- GdCu2In, (110) film, about 9 Å thick: PBEsol+SOC work function 3.50 eV